With DFT (r2SCAN), we obtain for SrAu5 (P6/mmm) a lowest Γ-point phonon frequency excluding acoustic modes (imaginary reported as negative) of 42.31 cm⁻¹, a phonon-limited in-plane resistivity ρab at 300 K of 23.63 micro-ohm cm, a c-axis electron-phonon resistivity at 300 K of 8.256 micro-ohm cm, an electron-phonon coupling parameter of 0.490 and an electronic mean free path at T = 300 K of 9.023 nm.
With DFT (PBEsol), we obtain for Hf2PtAl3 (Cmmm) a K0 of 139 GPa.
Calculations on La5Ga (Cmmm) with DFT (PBEsol) (remark: doubtful: it relaxed to a cell whose proportions differ from the given one's by over 8%) yield an E_f of -0.16 eV per atom.
Calculations on Rb2CaMgF6 (Fm-3m) with PBEsol0 yield a calculated bandgap energy of 9.80 eV.
With AM05, we obtain for Ga3AlAs4 (Amm2) a V/N of 22.9 Å³ per atom.
Calculations on ordered Ga0.5Al0.5N (P3m1) with PET-OMAD-S (machine-learned potential) yield a κl,avg (300 K) of 159.1 W/mK, a lattice thermal conductivity perpendicular to the c axis at 300 K of 182.7 W/mK, a c-axis component of the lattice thermal conductivity tensor at 300 K of 111.7 W/mK and a mean κ_lat of the monoisotopic crystal at T = 300 K of 171.3 W/mK.
Calculations on TiMo2Pt (P42/mmc) with EAM (force field) yield a lowest Γ-point phonon frequency excluding acoustic modes (imaginary reported as negative) of 85.20 cm⁻¹.
Calculations on ClF (P21/c) (at 3 GPa) with HSE06+D3 yield a unit-cell parameter a of 6.054 Å, a lattice parameter b of 3.788 Å, a cell length c of 6.108 Å, a density of 2.663 g/cc, a mean nearest-neighbour distance of 1.626 Å and a shortest center-to-vertex distance in the Cl coordination polyhedron of 1.626 Å.
With hybrid DFT (HSE06), we obtain for Nb5In (P4/mmm) a mean density of states in a window of roughly ±0.2 eV centred on EF of 0.682 states/eV per atom.
Calculations on AuAl (P2_13) (keeping the PdAl lattice) with DFT (LDA) yield a mean density of states in a window of roughly ±0.2 eV centred on EF of 0.184 states/eV per atom.
With optB88-vdW, we obtain for YNbO4 (I4_1/amd) (shear strain of +4.5% between the [100] and [001] directions) an elastic strain energy of 2.590 meV/atom and a shear stress component of 1.223 GPa.
With DFT (r2SCAN), we obtain for SiSn (Imm2) (-1.5% uniaxial strain along [001]) an elastic strain energy of 1.503 meV/atom and a longitudinal stress in uniaxial tension (+) or compression (−) of -1.115 GPa.
With r2SCAN+D3(BJ), we obtain for GaAl2BN4 (I-4) (under 4 GPa pressure) a calculated Eg^dir of 3.692 eV.
Calculations on In4BAs2PSb2 (Cm) (-2.4% (001) biaxial strain) with MACE-MPA-0 (machine-learned potential) yield an elastic strain energy of 7.135 meV/atom and an avg. in-plane stress (+ = tension) of -1.718 GPa.
Calculations on ordered BaS0.75Se0.25 (Pm-3m) (keeping the Sr4S3Se lattice) with DFT (r2SCAN) yield a mean nearest-neighbour distance of 3.052 Å and an average distance from the Ba site to its 6 nearest neighbors of 3.052 Å.
With rVV10, we obtain for Ta3AlC2 MAX phase (uniaxial strain ∥ [1-100]: +1.5%) a mean density of states in a window of roughly ±0.4 eV centred on EF of 0.209 states/eV per atom.
With DSH, we obtain for KCdIrH6 (F-43m) a calculated bandgap energy of 5.37 eV.
Calculations on AuAlS2 (C2/c) (+1.5% (001) biaxial strain) with DFT (r2SCAN) yield a unit-cell parameter a of 14.73 Å, a lattice parameter b of 3.608 Å, a cell length c of 6.125 Å, a density of 6.218 g/cc, a mean nearest-neighbour distance of 2.351 Å and a shortest center-to-vertex distance in the Al coordination polyhedron of 2.385 Å.
With PET-OMat-S (machine-learned potential), we obtain for HfAuZn (P-6m2) an E_f of -0.41 eV per atom.
With DFT (r2SCAN), we obtain for Y2AlInO6 (P2_1/c) an average distance from the Y site to its 6 nearest neighbors of 2.348 Å.
Calculations on MgRuRhSi (F-43m) with DFT (PBEsol) yield a Debye temperature derived from elastic moduli of 503.0 K.
With vdW-DF3-opt2, we obtain for ZnYGaSn (Pmmm) (remark: doubtful) an average band velocity magnitude at EF of 6.464 10⁵ m/s.
Calculations on Bi2Te2Se (Cm) with rVV10 yield a V/N of 34.2 Å³ per atom.
With r2SCAN0, we obtain for IrPTe (Pca2_1) (keeping the IrAsTe lattice) a calculated bandgap energy of 2.23 eV.